DFT results

Calculations on pyrite-type ruthenium diselenide (on the r2SCAN structure) with HSE06 with spin-orbit coupling yield a theoretical minimum direct energy gap of 1.34 eV. With SCAN, we obtain for Ca2CuO3 [Immm] a theoretical minimum direct energy gap of 1.64 eV.